With HSE06 hybrid DFT, we obtain for Te at a substitutional site next to Zn at a substitutional site in diamond cubic Si (space group #227) (energetically preferred configuration in each charge state) a change in formation energy at a hydrostatic volume change of -1.5% (charge +1, Fermi level at the valence band top) of 141 meV, a change in formation energy at a hydrostatic volume change of +1.5% (charge +1, Fermi level at the valence band top) of -140 meV and a change in formation energy at +1% strain under uniaxial stress along [110] in the most favourable orientation (charge +1, Fermi level at the valence band top) of -50 meV.

Calculations on diffusion of Ni-site Sn via Ni vacancies in fcc Ni (path: the lowest for long-range travel) with RPBE (remark: this method missed its lab check) yield a lowest principal value of the saddle's elastic dipole less the ground state's orientation average (positive if it expands the crystal) of -1.6 eV, a middle principal value of the saddle's elastic dipole less the ground state's orientation average (positive if it expands the crystal) of 0.6 eV and a highest principal value of the saddle's elastic dipole less the ground state's orientation average (positive if it expands the crystal) of 7.8 eV.

Calculations on a free-standing ZrO₂ slab (parent phase: polar orthorhombic Pca21, orientation: (011), cation layers: 8) (polar axis [001], (1×2) surface cell of 76 Å² with 3 × (F⁻ adsorbed on the P+ surface, F substituted for O on the P− surface)) with LDA on r²SCAN+rVV10 geometries (remark: not checked against measurements; includes the effect of the field from its faces' net charge; the bare film is only metastable; it may have no barrier to the lower form; only metastable) yield an energy change from the bare film (per pair of charges put on the faces, taking up HF and giving off H2O, negative if favorable) of -3.270 eV.

Calculations on SiH₂I adsorbed on the Si-terminated C54-TiSi₂(111) surface precovered with 8.8 Si atoms/nm² (periodic surface cell of 1.36 square nanometres) with rev-vdW-DF2 yield a net Bader charge on the adsorbate of 0.08 e, a work function change on adsorption of -0.13 eV and a highest harmonic wavenumber of the adsorbate of 2162 cm-1.

With CCSD(T)//ωB97X-D3(BJ), we obtain for gaseous P(CF3)2 (name: bis(trifluoromethyl)phosphorus) (remark: not checked against measurements) a vertical ionization energy of 10.74 eV, an adiabatic ionization energy (the cation is rearranged) of 8.61 eV, a vertical electron affinity of 2.57 eV, an adiabatic electron affinity of 2.83 eV and an anion vertical detachment energy of 3.09 eV.

Calculations on a vanadium dopant on a Ti site in rhombohedral TiBaO₃ (space group #160) with DD-RSH-CAM (remark: a further charge may be stable; this method missed its lab check) yield a highest stable charge of 1 e.

With transition-state theory on HSE06-D3(BJ)//r²SCAN+rVV10, we obtain for the reaction O-Ga(NMe2)2* + H → O-Ga(NMe2)(NMeCH2)* + H2 (hydrogen abstraction by a radical; following O-H* + Ga(NMe2)3 → O-Ga(NMe2)2* + HNMe2; the grafted Ga is bonded to one O and one OH of the surface) on α-cristobalite SiO2(101) with 4.9 single silanols per nm² (1.63 nm² cell) (remark: not checked against measurements) a log10 of the rate of crossing the barrier in s⁻¹ (from the gas at 1 Torr, per free site, 100 °C) of 5.0, a log10 of the rate of crossing the barrier in s⁻¹ (from the gas at 1 Torr, per free site, 200 °C) of 5.1, a log10 of the rate of crossing the barrier in s⁻¹ (from the gas at 1 Torr, per free site, 300 °C) of 5.1 and a log10 of the rate of crossing the barrier in s⁻¹ (from the gas at 1 Torr, per free site, 400 °C) of 5.2.

With DFT (PBEsol), we obtain for Zn-Sn co-doped h-BN-like AlN (12.5% Zn, 12.5% Sn of cation sites), constrained to be planar (fully relaxed Al₃₆Zn₆Sn₆N₄₈ supercell, one special quasi-random structure) (remark: not checked against measurements) an energy relative to the wurtzite phase of 244.2 meV per formula unit.

With HSE06 hybrid DFT, we obtain for a Mg dopant on a Hf site next to a Ti dopant on a Hf site in monoclinic HfO₂ (space group #14) (μ_tot(q = 0) = 0 μB, μ_tot(q = -1) = 1 μB, q = 0 in a metastable atomic configuration) (remark: may be a broken-symmetry spin state; one charge is never the lowest (negative U); such energies were too low in their lab check) a vertical emission energy if radiative (electron capture at charge 0) of 4.08 eV.

Calculations on the etch step (*N)2(*NH)Si(SH) + HF(g) → (*N)2(*NH)SiF + H2S(g) (HF replacing SH) on (0001) surface of β-Si₃N₄ terminated by NH₂ (6.0 nm⁻²) and NH (6.0 nm⁻²) (lateral cell size: 1.50 nm²) with HSE06-D3(BJ)//r²SCAN+rVV10 with a ωB97M-V cluster correction (remark: r2SCAN+rVV10 missed its lab check on barriers) yield an activation barrier (from the adsorbed state) of 2.16 eV.

Calculations on an Al dopant on a Zn site next to a Cu dopant on a Zn site in wurtzite ZnO (space group #186) (charge +1, spin 1/2, about Cs symmetry, nucleus: Cu with 4 O at 1.92 to 2.18 Å, part of the defect and with the most spin) with DD-PBE0 on HSE06 geometries (remark: transition-metal guests' couplings missed their lab check; much of the isotropic part may be the PAW potential's error; the orbital term is left out, and may be large) yield an isotropic ⁶³Cu hyperfine coupling a of -242 MHz.

Calculations on a Zn atom (bonded to 4 O; 3.96 Å from the defect) at an O vacancy with one H 2.5 Å away (charge -1; as H on metal; the missing O was bonded to 2 In, 1 Ga and 1 Zn; the metals nearest to the vacant site are In at 1.8 Å, In at 1.9 Å, In at 2.7 Å, In at 3.3 Å and Ga at 3.6 Å) in amorphous multicomponent oxide with In, Ga and Zn cations in a mole ratio of 5:1:3 with r2SCAN meta-GGA (remark: not checked against measurements; a learned potential made the glass; it may ionize in a larger cell; metals trap two of the electrons, and in HSE06 such forms are almost never as stable as charge +1; without the cell's charged background, about 0.2 eV higher per unit of positive charge; with the core hole its sign may differ) yield an initial-state Zn 1s binding-energy shift (relative to its element's mean in the defect-free film) of 0.00 eV and an initial-state Zn 1s binding-energy shift (relative to the same atom without the defect) of -0.22 eV.

With DD-r²SCAN, we obtain for a vanadium dopant on a Ga site in zinc blende GaP (energetically preferred configuration in each charge state) (remark: not checked against measurements) a relaxation volume (charge 0) of 2.4 Å³, a slope of the formation energy with tensile biaxial strain in the (001) plane (charge 0) of -16 meV/% and a slope of the formation energy with tensile strain under uniaxial stress along [110] (charge 0) of -8 meV/%.

Calculations on Y-doped tetragonal (P42/nmc) Hf₀.₇₅Zr₀.₂₅O₂ with Y on 12.5% of cation sites and compensating vacancies on 3.12% of O sites (fully relaxed Hf₂₁Zr₇Y₄O₆₂ supercell, one special quasi-random structure) with r2SCAN meta-GGA (remark: the same calculation in r2SCAN+rVV10 missed its lab check; the tetragonal cell is distorted, and is tetragonal only on average) yield a mean static permittivity (at fixed strain) of 29.9, a lowest principal static permittivity (at fixed strain) of 22.8, a middle principal static permittivity (at fixed strain) of 30.9 and a highest principal static permittivity (at fixed strain) of 35.9.

Calculations on P on C's site next to P on Si's site in 4H-SiC (space group P63mc) (on the hexagonal site of C and the quasi-cubic site of Si, net spin 0 μB at charge +2 and 1 μB at charge +1) with DD-r²SCAN (remark: one charge is never the lowest (negative U); the pair isn't bound at some charges) yield a transition level above valence band (+2/+1) of 2.59 eV and a transition level below conduction band (+2/+1) of 0.91 eV.

With optB88-vdW//rev-vdW-DF2, we obtain for Cl loss from SiHCl₃* to give SiHCl₂* and Cl* on the Si-terminated (101̄2) facet of TaSi₂ already carrying 7.9 Br adatoms per nm² (periodic surface cell of 1.53 square nanometres) (remark: the same calculation in rev-vdW-DF2 missed its lab check on clean surfaces' barriers; the layer has a lower arrangement that the search missed; the surface itself rearranges; the layer rearranges into a higher form than its reference, and a lower one may exist; may include a further rebuilding of the surface; only an estimate, as no saddle converged) an energy of the transition state relative to the gas-phase reactant of 2.00 eV.

With HSE06 on r²SCAN geometries, we obtain for Ti-doped Zn₂SnO₄ (P₄₁₂₂), 6.25% Ti_Zn, 1.5×10²¹ cm⁻³ (periodic supercell, dopant charge state q = 0, site next to 6 O, undoped r2SCAN cell parameters, site point group 2, SOC not included) (remark: not checked against measurements) a computed mean energy of the majority-spin impurity band in the gap (above the valence band edge) of 2.53 eV, a computed bottom of the majority-spin impurity band in the gap (above the valence band edge) of 2.51 eV, a computed top of the majority-spin impurity band in the gap (above the valence band edge) of 2.54 eV, a filling of the majority-spin impurity band in the gap of 100 %, a share on Ti of the majority-spin impurity band in the gap of 86 % and a share on Ti's neighbors of the majority-spin impurity band in the gap of 7 %.

Calculations on a W dopant on a Ga site in ZnGaInO₄ (space group #10) (Ga and Zn ordered in rows, charge +2, spin 1/2, about Cs symmetry, nucleus: In with 6 O at 2.12 to 2.29 Å, 3.69 Å from the atom with the most spin, mean of 2 alike) with HSE06 hybrid DFT (remark: sensitive to the k-mesh) yield a net spin on the atom (in its Voronoi cell) of 0.002 electrons, a net s spin on the atom (in its PAW sphere) of 0.001 electrons and a net p spin on the atom (in its PAW sphere) of 0.001 electrons.

Calculations on an O atom (neighbours Ga at 1.91 Å (which has 5 O), In at 2.19 Å (6 O), In at 2.20 Å (5 O), In at 2.23 Å (5 O); 2.5 Å from the defect) at interstitial H (charge -1; as H on metal; nearest metals In at 1.8 Å, In at 2.2 Å, Zn at 2.8 Å, In at 3.2 Å and Ga at 3.4 Å) in amorphous multicomponent oxide with In, Ga and Zn cations in a mole ratio of 3:2:1 with LAK ΔSCF on r²SCAN geometries (remark: not checked against measurements; a learned potential made the glass; usually not the lowest form at this charge; without the cell's charged background, about 0.2 eV higher per unit of positive charge) yield a core-level O 1s binding-energy shift (relative to its element's mean in the defect-free film) of -0.62 eV.

Calculations on [Fe(C₂H₇NO)(H₂O)₄]²⁺ + C₂H₇NO = [Fe(C₂H₇NO)₂(H₂O)₂]²⁺ + 2 H₂O (aqueous) (ligand, in any protonation state: ethanolamine) with ωB97M-V/SMD//B3LYP-D4 with 12 explicit outer waters (remark: this method missed its lab check; the method's mean absolute error on like measurements is 2.5 log units) yield a log10 of the binding constant at 25 °C of 0.9 and a standard Gibbs energy of reaction at 25 °C of -5.2 kJ/mol.

Calculations on an O atom (bonded to 2 Ga and 1 Zn at 1.83 to 2.05 Å) (the higher in coupling of 2 such) in amorphous Ga-Zn-O with Ga:Zn = 5:1 (melt-quench model no. 4, without defects) with r²SCAN with semicore states (remark: such values missed their lab check; a learned potential made the glass) yield a quadrupole coupling C_Q of ¹⁷O of 5.22 MHz.

Calculations on an O atom (bonded to 1 Ti at 2.04 Å and 2 Hf at 2.04 to 2.08 Å; 2.4 Å from the defect's centre; 2.2 Å into the amorphous HfO2 from the electrode's outer plane) at interstitial H (0.9 Å outside the electrode's outer plane) in a stack of amorphous HfO2 between Ti3AlC(001) electrodes with r²SCAN ΔSCF (remark: atoms' shifts narrowly missed their lab check; one small model of the interface; the stack's own moments are left out; the oxide's binding energies are probably too high) yield a core-level O 1s binding energy (from the Fermi level, calibrated to one measured line) of 531.08 eV.

With PBEsol ΔSCF on r²SCAN+rVV10 geometries, we obtain for an F atom (bonded to W; one of 5 alike) of intact adsorbed WF6 on bare Ge(100) in the p(2×2) buckled-dimer reconstruction (areal coverage of 0.78 per square nanometer) (remark: not checked against measurements; partly dissociated, with a bond stretched by over 18%; less sure, as electrons probably drifted into a level that the hole pulls down) a core-level F 1s binding-energy shift (relative to F bonded to W in gaseous WF6) of -3.41 eV.

Calculations on a Be dopant on a B site next to a C dopant on a N site in h-BN (space group #194) (at the measured lattice, charge +1, spin 1/2, about Cs symmetry, nucleus: N with 2 B at 1.46 Å and 1 Be at 1.67 Å, with the most spin, mean of 2 alike) with HSE06 hybrid DFT yield a net p spin on the atom (in its PAW sphere) of 0.321 electrons.

Calculations on Li on Ga's site next to interstitial H in wurtzite GaN (space group P63mc) (charge +1, spin 1, about Cs symmetry, nucleus: H with 1 N at 1.02 Å, part of the defect, 2.79 Å from the atom with the most spin) with HSE06 hybrid DFT yield a principal ¹H hyperfine value (smallest in size) of 0.49 MHz, a principal ¹H hyperfine value (middle in size) of -2.28 MHz and a principal ¹H hyperfine value (largest in size) of 3.86 MHz.

Calculations on an O atom (bonded to 4 Zn; 2.96 Å from the defect) at interstitial H (charge +1; as a hydroxyl; nearest metals Zn at 2.3 Å, Zn at 2.5 Å, In at 2.8 Å, In at 2.8 Å and In at 3.0 Å) in amorphous In-Zn-O with In:Zn = 1:3 with r2SCAN meta-GGA (remark: such values missed their lab check; a learned potential made the glass; includes a lasting rearrangement of the glass) yield a quadrupole coupling C_Q of ¹⁷O of -2.66 MHz and a field-gradient asymmetry η of 0.71.

With rev-vdW-DF2//r²SCAN+rVV10, we obtain for the reaction O-H* + Sn(OMe)4 → O-Sn(OMe)3* + MeOH (first ligand exchange) on hydroxylated β-Ga₂O₃(010) with a terminal-OH coverage of 5.8 per nm² and a bridging-OH coverage of 5.8 per nm² (1.37 nm² simulation cell) (remark: not checked against measurements; other bonds change too) an adsorption energy before reaction (negative if bound) of -3.21 eV.

With HSE06-D3(BJ)//r²SCAN+rVV10, we obtain for the reaction Zr(OH)2* + 2 F* → Zr vacancy + ZrF2(OH)2(g) at a top Zr atom (originally bonded to 6 F; already out on the surface, 6.4 Å from its lattice site) on fluorine-terminated m-ZrO₂(1̄11) with a F surface density of 18.0 nm⁻² (1.33 nm² supercell with the surface rebuilt) (remark: not checked against measurements; a state may be metastable; includes a rearrangement of the surface; the surface has many rebuilt forms, and lower ones may exist; the surface is metastable, as it has a lower form) a desorption energy of the etch product of 3.03 eV.

With harmonic transition-state theory on RPBE//rev-vdW-DF2, we obtain for the reaction Al(CH3CH(CH2)CH3)2(dmap)* → Al(CH3CH(CH2)CH3)2* + dmap* on Al/Cu-terminated η2-CuAl(001) (axes b < c < a) (dmap: 1-dimethylamino-2-propoxide) (remark: the barrier may be far too high, as the path may not begin at the reactant's lowest pose) a log10 of the forward rate constant in s⁻¹ (200 °C) of 1.1, a log10 of the forward rate constant in s⁻¹ (300 °C) of 3.4, a log10 of the forward rate constant in s⁻¹ (400 °C) of 5.0, a log10 of the backward rate constant in s⁻¹ (300 °C, per site at unit coverages) of 4.3 and a log10 of the reaction probability per collision from the gas (300 °C) of -15.8.

Calculations on layer-ordered wurtzite AlN with Y on 25% of cation sites, all in every second (0001) cation layer (homogeneous ferroelectric switching via the layered hexagonal (h-BN-like) state, Al₃₆Y₁₂N₄₈ supercell, zero external stress) with DFT (PBEsol) (remark: not checked against measurements) yield a switching barrier of 163.8 meV per formula unit and an energy of the reversed state relative to the start, with the dopants left in place of -0.1 meV per formula unit.

Calculations on a F dopant on an O site next to a vacant O site in alpha-Al₂O₃ (space group #167) (μ_tot(q = +1) = 0 μB, μ_tot(q = 0) = 1 μB, q = +1 in a metastable atomic configuration) with r2SCAN meta-GGA (remark: such energies were too low in their lab check) yield a vertical photoionization energy (electron release from charge 0) of 2.99 eV and a vertical emission energy if radiative (hole capture at charge 0) of 4.16 eV.

With rev-vdW-DF2, we obtain for the reaction HCl* → Cl* + H* on Al-terminated RuAl(100) precovered with 5.6 Cl per nm² (1.07 nm² cell) (remark: the search may have missed a lower arrangement of the layer) a Cl-H distance in the transition state (breaking bond) of 1.42 Å, a magnitude of the transition state's imaginary frequency (rigid slab) of 331 cm-1, a net Bader charge on the adsorbate in the transition state of -0.24 e and a zero-point correction to the forward barrier of -0.06 eV.